First-principles data

rhombohedral Hf2PS2 [R-3m] / rVV10 / formation energy per atom: -1.47 eV/atom
B2 FeSi, ε_biax = +3% in the (001) plane, all other strains zero / HISS / calculated band gap: 0.00 eV; vs experimental value: unstrained FeSi (cubic, P213): band gap 0.06 eV (approximate, below 100 K; gap closes at higher temperature)
monoclinic CuAuS4Cl2 [C2] / DFT (LDA) / Γ-point frequency of the computational cell's topmost phonon branch: 639.7 1/cm / energy of mixing ΔE_mix (reference states: AuS2Cl and CuS2Cl, both in space group C2221): 3.771 meV per atom
scheelite-type BaMoO4, ε = +2.4% along [100], all other strain components zero / DFT-PBEsol / lowest ω_opt(Γ) (< 0 if imaginary): 76.44 1/cm / average high-frequency dielectric constant: 3.606 / mean long-wavelength refractive index: 1.899
tetragonal Rb4GaBr5 [I4] / DFT-HSE06 (remark: without LO-TO splitting) / top zone-centre optical mode: 115 1/cm
tetragonal LaNaOTe [P4/nmm], using the LaNaOSe cell parameters / SevenNet-l3i5 (machine-learned potential) / lowest ω_opt(Γ) (< 0 if imaginary): 69.51 1/cm
orthorhombic CN [Pnnm], (010) biaxial strain, ε = +0.5% / DFT-HSE06 / calculated smallest valence-to-conduction band gap at the same k-point: 5.976 eV
FrLiHgS2 [I-4m2] / PET-MAD-S 1.6+D3(BJ) (machine-learned potential) / lowest ω_opt(Γ) (< 0 if imaginary): 41.55 1/cm